First-principles data

Ba₃Sr₄(BO₃)₃F₅ (space group P6₃mc, hexagonal) by r²SCAN => electron effective mass for density of states calculations 1.8 m_0, effective density of states for electrons at room temperature 5.9e+19 cm^-3, energy separation between the two lowest conduction bands 0.17 eV, hole effective mass 40 m_0, hole DOS mass mdh 24 m_0, VB effective density of states at room temperature 3e+21 cm^-3
C₈H₈O₂ (space group P1̄, triclinic) by r²SCAN+rVV10 => electron effective mass for density of states calculations 3.3 m_0, effective density of states for electrons at room temperature 1.5e+20 cm^-3, energy separation between the two lowest conduction bands 0.47 eV, hole effective mass 2.8 m_0, hole DOS mass mdh 7.6 m_0, VB effective density of states at room temperature 5.2e+20 cm^-3
Ca₃Fe₂N₄ (space group Imm2, orthorhombic) by r²SCAN => electron effective mass for density of states calculations 2.4 m_0, effective density of states for electrons at room temperature 9.2e+19 cm^-3, energy difference from the first conduction band to the next with the same spin 0.24 eV, hole effective mass 6.4 m_0, hole DOS mass mdh 7.7 m_0, VB effective density of states at room temperature 5.3e+20 cm^-3
RbTiNbO5 (space group Pnma) by r²SCAN => electron effective mass for density of states calculations 2.9 m_0, effective density of states for electrons at room temperature 1.2e+20 cm^-3, energy separation between the two lowest conduction bands 0.00 eV, hole effective mass 6.8 m_0, hole DOS mass mdh 16 m_0, VB effective density of states at room temperature 1.5e+21 cm^-3
K2NaHgF6 (space group P21/c) by r²SCAN => electron effective mass for density of states calculations 5.4 m_0, effective density of states for electrons at room temperature 3.2e+20 cm^-3, energy difference from the first conduction band to the next with the same spin 0.00 eV, opposite-spin CB edge relative to the overall CB minimum 3.96 eV, hole effective mass 14 m_0, hole DOS mass mdh 9.8 m_0
LiMn2TiO6 (space group P1) by r²SCAN+U => electron effective mass for density of states calculations 1.4 m_0, effective density of states for electrons at room temperature 4.3e+19 cm^-3, energy difference from the first conduction band to the next with the same spin 1.09 eV, opposite-spin CB edge relative to the overall CB minimum 1.71 eV, hole effective mass 1.0 m_0, hole DOS mass mdh 0.80 m_0
Zn2AlO2N (space group Cmc21) by r²SCAN => electron effective mass for density of states calculations 0.28 m_0, effective density of states for electrons at room temperature 3.7e+18 cm^-3, energy separation between the two lowest conduction bands 4.02 eV, hole effective mass 1.5 m_0, hole DOS mass mdh 2.7 m_0, VB effective density of states at room temperature 1.1e+20 cm^-3
KMoCl₆ (space group C2/c, monoclinic) by r²SCAN+U+rVV10 => electron effective mass for density of states calculations 2.8 m_0, effective density of states for electrons at room temperature 1.1e+20 cm^-3, energy difference from the first conduction band to the next with the same spin 0.17 eV, hole effective mass 13 m_0, hole DOS mass mdh 12 m_0, VB effective density of states at room temperature 1.1e+21 cm^-3
GaVO₄ (space group C2/m, monoclinic) by r²SCAN => electron effective mass for density of states calculations 11 m_0, effective density of states for electrons at room temperature 9.7e+20 cm^-3, energy separation between the two lowest conduction bands 0.08 eV, hole effective mass 2.7 m_0, hole DOS mass mdh 5.6 m_0, VB effective density of states at room temperature 3.4e+20 cm^-3
TlInAs₂O₇ (space group P1̄, triclinic) by r²SCAN => electron effective mass for density of states calculations 3.1 m_0, effective density of states for electrons at room temperature 1.4e+20 cm^-3, energy separation between the two lowest conduction bands 0.23 eV, hole effective mass 9.9 m_0, hole DOS mass mdh 10 m_0, VB effective density of states at room temperature 8e+20 cm^-3
Rb₂NaTlBr₄ (space group P2/m, monoclinic) by r²SCAN+rVV10 => electron effective mass for density of states calculations 0.70 m_0, effective density of states for electrons at room temperature 1.5e+19 cm^-3, energy separation between the two lowest conduction bands 0.94 eV, hole effective mass 2.0 m_0, hole DOS mass mdh 2.4 m_0, VB effective density of states at room temperature 9.6e+19 cm^-3
As₂S₅ (space group Fdd2, orthorhombic) by r²SCAN+rVV10 => electron effective mass for density of states calculations 1.9 m_0, effective density of states for electrons at room temperature 6.4e+19 cm^-3, energy separation between the two lowest conduction bands 0.08 eV, hole effective mass 1.4 m_0, hole DOS mass mdh 3.3 m_0, VB effective density of states at room temperature 1.5e+20 cm^-3